{"formula": "O vacancy in a stack of orthorhombic Hf0.5Zr0.5O2 between W(001) electrodes", "case": "distance to the outermost electrode plane 1.9 Å, interface 2, neighbours: 1 W, 2 Zr, sheet density 7.5×10¹³ cm⁻²", "xc": "PBEsol", "remark": "one site in one model", "change in the electrode's Bader electron count caused by the defect": 0.52}
{"formula": "beta-Si3N4", "case": "Ti_Si defect, overall spin moment 1 μB when the defect charge is -1, 2 μB when it is -2", "xc": "r2SCAN", "offset ΔQ of the potential energy curve minima for charge states -1 and -2 [amu^½ Å]": 1.64, "largest single-atom relaxation between charge states -1 and -2 [Å]": 0.18}
{"formula": "amorphous In-Ga-Zn-O (In:Ga:Zn = 1:3:2)", "case": "O atom (bonded to 1 In and 2 Ga at 1.85 to 2.13 Å), sample 7, generated by quenching, no defect introduced", "xc": "r2SCAN", "remark": "such values missed their lab check; a learned potential made the glass", "¹⁷O NMR quadrupolar coupling parameter C_Q [MHz]": 5.53, "electric field gradient asymmetry parameter": 0.23}
{"formula": "adsorbate-free Cu (111) facet", "case": "C atom (bonded to H, 2 C and Co; one of 5 alike) of intact adsorbed CoCp(CO)2, adsorption density 1.14 nm⁻²", "xc": "r²SCAN on r²SCAN+rVV10 geometries", "ground-state Bader charge of C [e]": -0.11, "q_Bader(C) with the core hole (hole charge included) [e]": -1.27, "gain in QTAIM electron population of the adsorbate due to the core hole (exaggerates the charge transfer)": 0.80, "initial-state ΔBE(C 1s) range across like atoms (max − min) [eV]": 0.13}
{"formula": "Yb-doped polar orthorhombic HfO2 (Pca2₁) with Yb on 12.5% of cation sites and charge-compensating vacancies on 3.12% of O sites", "case": "zero external stress, one Hf28Yb4O62 SQS supercell, one domain, index 1 for the long axis and 3 for the polar axis, pointing along P relative to fluorite", "xc": "LDA", "remark": "not checked against measurements", "elastic modulus C44 [GPa]": 76, "elastic modulus C55 [GPa]": 67, "elastic modulus C66 [GPa]": 106}
{"formula": "amorphous In-Ga-Zn-O (In:Ga:Zn = 5:1:6)", "case": "In atom (bonded to 5 O; 3.46 Å from the defect) at interstitial H (charge -1; as H on metal; nearest metals In at 1.8 Å, Zn at 2.2 Å, Zn at 2.5 Å, Zn at 3.2 Å and In at 3.3 Å)", "xc": "LAK on r²SCAN geometries", "remark": "such values missed their lab check, which had only other elements; a learned potential made the glass; usually not the lowest form at this charge", "C_Q(¹¹⁵In) [MHz]": 173}
{"formula": "Zn and Zr co-doped wurtzite Al0.75Sc0.25N (4.17% and 4.17% of cation sites, respectively)", "case": "no applied stress, one SQS realization with cell contents Al32Sc12Zr2Zn2N48, uniformly poled (one domain)", "xc": "r²SCAN+rVV10", "remark": "not checked against measurements", "e33 [C/m²]": 2.37, "e31 [C/m²]": -0.71, "e15 [C/m²]": -0.30, "e31,eff of a substrate-clamped thin film [C/m²]": -2.07}
{"formula": "ZnInGaO4", "sg": "R3m", "case": "Si_Ga defect, ordered cell, q = +1, no phonon-electron scattering, n_def = 1e20 cm⁻³, isotropic average", "xc": "PBEsol (partly with r²SCAN force constants) + T-matrix and Boltzmann transport", "remark": "the same calculation in r2SCAN missed its lab check on dopants that give free carriers; the defect's scattering is probably a little low; the real, disordered material conducts heat much less well", "lattice thermal conductivity κ_L at 300 K including only the force-constant perturbation of the defect [W/mK]": 22.3}
{"formula": "tungsten vacancy in free-standing single-layer WSi2N4", "xc": "dielectric-dependent range-separated hybrid r²SCAN", "remark": "such values missed their lab check", "ε(0/-1) − E_v [eV]": 1.54, "E_c − ε(0/-1) [eV]": 1.72, "ε(0/-1) vs. vacuum [eV]": -4.26, "ε(-1/-2) − E_v [eV]": 2.47, "E_c − ε(-1/-2) [eV]": 0.79, "ε(-1/-2) vs. vacuum [eV]": -3.32}
{"formula": "mono-Cl-terminated Si(100)-(2×1) (one Cl bonded to each dimer atom)", "case": "etch step (*Si)2(*SiCl)Si• + BCl3(g) → (*Si)2(*SiCl)SiCl + BCl2(g) (the dangling bond taking Cl from BCl3), 1.18 nm² supercell", "xc": "r²SCAN+rVV10", "remark": "not checked against measurements", "pre-reaction adsorption energy, negative for a bound state [eV]": -0.30, "overall reaction energy, separated reactants to separated products [eV]": 0.85, "energy of reaction from the isolated reactants to the adsorbed products, without desorption [eV]": 0.62, "desorption energy of the product molecule [eV]": 0.23}
{"formula": "α-cristobalite SiO2(101) with 4.9 single silanols per nm²", "case": "C atom (in a molecule with no bond to the surface; bonded to 3 H and C) of intact adsorbed BuNH2, coverage 0.61 per nm²", "xc": "HSE06 ΔSCF on r²SCAN+rVV10 geometries", "remark": "not checked against measurements", "core-level C 1s binding-energy shift (relative to C bonded to 3 H and C in gaseous BuNH2) [eV]": -0.30}
{"formula": "amorphous Al2O3 film surface with an areal OH density of 7.2/nm²", "case": "tetrakis(dimethylamido)molybdenum adsorbed on a full inhibitor layer of bis(dimethylamino)dimethylsilane (bound by SiMe2(NMe2)2 + H* → SiC4H12N* + C2H7N; 1.8 per nm²), less one molecule per cell,, in-plane cell area 1.11 nm², pressure of the gas 10 Pa", "xc": "transition-state theory on rev-vdW-DF2//r²SCAN+rVV10", "remark": "not checked against measurements; its electronic state is in doubt; one patch of a glass that a learned potential made; the slab has a lower form; with estimated vibrations", "log10(θ) at adsorption-desorption equilibrium for the intact molecule, 250 °C, reactions ignored": -9.3}
{"formula": "amorphous In-Zn oxide (In:Zn = 1:3)", "case": "metal with a share of the trapped electrons at an O vacancy (charge 0)", "xc": "HSE06 ΔSCF on r²SCAN geometries", "remark": "not checked against measurements; a learned potential made the glass; some sites may ionize in a larger cell; some sites aren't minima in HSE06; some sites include a lasting rearrangement of the glass", "Zn 2p BE shift vs. the defect-free film's Zn mean (average of 8 Zn sites) [eV]": -0.07, "lowest Zn 2p binding energy shift among 8 Zn sites with respect to the Zn average in the defect-free film [eV]": -0.26, "Zn 2p core-level binding energy shift relative to the Zn average in the defect-free film (maximum over 8 sites where the atom is Zn) [eV]": 0.16, "1-standard-deviation spread of the Zn 2p XPS chemical shift over the 8 sites at which that atom is zinc [eV]": 0.15}
{"formula": "bare (110) face of molybdenum", "case": "reaction [C5H7O2]* + Mo(C6H6)2 → [C5H7O2]Mo(C6H6)* + C6H6 at a full inhibitor layer of acetylacetone (enol) (bound by Hacac → C5H7O2* + ½ H2; 3.3 per nm²), less one molecule per cell,, in-plane cell area 1.54 nm², pressure of the gas 10 Pa", "xc": "transition-state theory on optB88-vdW//r²SCAN+rVV10", "remark": "not checked against measurements; a structure isn't fully relaxed; from a constrained structure, not a true saddle; other bonds change too; the constraint may raise the top; with estimated vibrations", "log₁₀ of the net reaction rate per surface site (s⁻¹) at 150 °C, side reactions ignored": -17.1, "log₁₀ of the net reaction rate per surface site (s⁻¹) at 250 °C, side reactions ignored": -14.0, "log₁₀ of the net reaction rate per surface site (s⁻¹) at 350 °C, side reactions ignored": -11.9}
{"formula": "an O vacancy near the interface of Hf0.5Zr0.5O2/SiO2 on Si(001)", "case": "0.9 Å into the amorphous Hf0.5Zr0.5O2 from interface 3, the second interface of SiO2 with Hf0.5Zr0.5O2, at a site bonded to 1 Si + 2 Zr", "xc": "HSE06", "remark": "one site in one model", "net spin magnetic moment in charge state 0 [Bohr magnetons]": 0.00, "d_min(Si-Zr) across the vacancy, q = 0 [Å]": 3.09}
{"formula": "bare NiAl(110)", "case": "O atom (bonded to C) of intact adsorbed CO, coverage 1.08 per nm²", "xc": "r²SCAN ΔSCF on r²SCAN+rVV10 geometries", "remark": "not checked against measurements", "ΔE_B(O 1s) relative to C-bonded O in CO gas with the surface's pre-adsorption work function added [eV]": -5.43, "ΔBE_initial(O 1s) vs. O bonded to C in CO(g), with Φ of the adsorbate-free surface added [eV]": -0.43, "O 1s BE shift due to final-state effects, referenced to O bound to C in CO vapor (WF of the adsorbate-free surface added to the BE) [eV]": -5.00}
{"formula": "monoclinic HfO2", "sg": "P21/c", "case": "N_i defect, charge +2, spin 1/2, about C1 symmetry, nucleus: N with 2 O at 1.35 to 1.36 Å and 4 Hf at 2.40 to 2.93 Å, part of the defect and with the most spin", "xc": "HSE06", "principal component of A(¹⁴N) with the smallest absolute value [MHz]": 1.35, "intermediate-magnitude principal value of the ¹⁴N hyperfine tensor [MHz]": 3.17, "largest-magnitude principal component of the nitrogen-14 hyperfine interaction [MHz]": 131, "core-polarization correction to the ¹⁴N Fermi-contact hyperfine coupling [MHz]": -42.3}
{"formula": "free-standing ZrO2 slab (parent phase: polar orthorhombic Pca21, orientation: (110), cation layers: 8)", "case": "polar along c, each face carrying 5 H2O per 37 Å² surface cell", "xc": "LDA on r²SCAN+rVV10 geometries", "remark": "not checked against measurements; some molecules are loosely bound and turn easily; sensitive to the arrangement of H", "vacuum-level difference ΔE_vac between the two sides (absolute value) [eV]": 0.00}
{"formula": "amorphous Al2O3 capped with amorphous HfO2", "case": "Hf atom (bonded to 5 O at 1.99 to 2.12 Å; 2.4 Å from the defect's centre; 0.4 Å into the amorphous HfO2 from the interface) at an O vacancy (charge 0; 1.9 Å into the amorphous Al2O3 from the interface) in a stack", "xc": "PBEsol ΔSCF on HSE06 geometries", "remark": "atoms' shifts narrowly missed their lab check; one small model of the interface; the frozen core made Hf's shifts 21% too large in test molecules", "Hf 4f CLS vs. the same atom with the defect absent [eV]": -0.34, "Hf 4f ΔBE, initial-state part (with defect minus without, same atom) [eV]": -0.15, "final-state contribution to the Hf 4f core-level shift relative to the same atom without the defect [eV]": -0.19}
{"formula": "third transition state in the aqueous cleavage of the Si-O bond of Si(OSiH3)F2-OSiH3 (a cluster model of SiO2) by water (helped by H2PO4⁻)", "case": "3 further explicit waters, etchant at 1 mol/L, associative path; at this point: H transfer", "xc": "ωB97M-V/SMD//B3LYP-D4", "Wiberg index of the scissile Si–O bond to the leaving group": 0.45, "IAO net charge q(Si) of the central atom [e]": 1.96, "IAO charge on the leaving O [e]": -0.91}
{"formula": "gas-phase dissociative ionization e⁻ + ZnCl(iPr-amd) → ZnCl + iPr-amd⁺ (rearranged) + 2 e⁻", "case": "iPr-amd: N,N'-diisopropylacetamidinato", "xc": "ωB97M-V//ωB97X-D3(BJ)", "remark": "not checked against measurements", "thermodynamic energy threshold E_thr at 0 K [eV]": 9.31}
{"formula": "P-for-Si substitution at an undercoordinated Si site (three Si–N back bonds, one dangling bond) near the interface in SiO2-capped Si3N4", "case": "z = 2.0 Å into amorphous Si3N4, with z = 0 at interface 1", "xc": "r2SCAN", "remark": "one site in one model; shallow levels aren't counted", "q for E_VBM ≤ E_F ≤ E_CBM in a-Si3N4 [e]": 0.00}
{"formula": "bare (0001) face of ruthenium", "case": "reaction FC6H4NH2 → C6H5FN* + H* (by C-H scission), surface cell area 1.01 nm²", "xc": "r²SCAN+rVV10", "remark": "this method missed its lab check on barriers", "activation barrier from the adsorbed state [eV]": 0.91, "saddle-point energy relative to the isolated reactants [eV]": -2.44}
{"formula": "Sc2Ir5SiB2", "sg": "P4/mbm", "case": "r2SCAN-optimized geometry", "xc": "HSE06 + Boltzmann transport with a constant mean free path", "remark": "not checked against measurements", "three-axis average of the transverse orbital MR at a field-mean free path product of 100 T nm [%]": 1.9, "three-axis average of the transverse orbital MR at a field-mean free path product of 1000 T nm [%]": 39, "three-axis-averaged longitudinal orbital magnetoresistance at Bλ = 100 T·nm [%]": 1.7, "three-axis-averaged longitudinal orbital magnetoresistance at Bλ = 1000 T·nm [%]": 32}
{"formula": "C2H4N3⁺ dissolved in water", "case": "singlet, protonated at ring N ×2; ligand, in any protonation state: 1,2,4-triazole", "xc": "B3LYP-D4/C-PCM with 12 explicit outer waters", "average hydrogen-bond number ⟨N_HB⟩ (donor: solute, acceptor: outer waters)": 2, "average number of H-bonds accepted from outer-shell waters": 1}
{"formula": "clean (100) surface of TiN", "case": "reaction SiMe3Cl → SiMe3* + Cl* (dissociative adsorption), 1.16 nm² supercell", "xc": "transition-state theory on rev-vdW-DF2//r²SCAN+rVV10", "remark": "r2SCAN+rVV10 missed its lab check on barriers; its electronic state is in doubt", "log10 k (s⁻¹) for barrier crossing from the adsorbed state, 100 °C": 1.1, "log10 k (s⁻¹) for barrier crossing from the adsorbed state, 200 °C": 3.6, "log10 k (s⁻¹) for barrier crossing from the adsorbed state, 300 °C": 5.2, "log10 k (s⁻¹) for barrier crossing from the adsorbed state, 400 °C": 6.4}
{"formula": "substitutional P on the Ru site at the Σ5(310)[001] symmetric tilt grain boundary of CsCl-type RuAl", "case": "GB solute coverage = 1.18 atoms nm⁻²", "xc": "r²SCAN + Landauer transport", "remark": "this method missed its lab check on pure metals' clean boundaries; may not be converged", "impurity-induced excess boundary resistance (resistance × area) [fΩ m²]": -0.030, "specific resistance [fΩ m²]": 2.37, "mean reflection coefficient for electrons [%]": 75.6, "areal Landauer conductance [×10¹⁵ S/m²]": 0.3193}
{"formula": "gaseous BeF", "case": "name: beryllium monofluoride", "xc": "ωB97X-D3(BJ)", "Be–F distance [Å]": 1.378}
{"formula": "ordered Hf0.5Zr0.5O2", "sg": "P-1", "case": "Mg_i defect, ordered alloy", "xc": "HSE06", "remark": "the carriers may be the host's own; a lower state may be missing; a further charge may be stable; this method missed its lab check", "most positive thermodynamically stable charge state [e]": 2, "lowest charge state that is stable [e]": 0.00}
{"formula": "gaseous La(iPr-fmd)⁻", "case": "doublet, anion of: (N,N'-diisopropylformamidinato)lanthanum", "xc": "ωB97X-D3(BJ)", "La–N distance (center to ligand) [Å]": 2.537, "angle subtended at La by two N atoms [degrees]": 53}
{"formula": "the reaction Nb(CH3)3* → Nb(CH3)2* + CH3* on Si-terminated NbSi2(10-12)", "xc": "r²SCAN+rVV10//rev-vdW-DF2", "remark": "the same calculation in rev-vdW-DF2 missed its lab check; the surface itself rearranges; an earlier saddle may be higher; only an estimate, as no saddle converged", "activation energy from the adsorbed reactant [eV]": 0.33}
{"formula": "gas-phase dissociative electron attachment e⁻ + Al(C5Me5)Me2 → AlMe2⁻ + C5Me5", "xc": "B2GP-PLYP-D3(BJ)//ωB97X-D3(BJ)", "remark": "not checked against measurements", "thermodynamic energy threshold E_thr at 0 K [eV]": 2.48}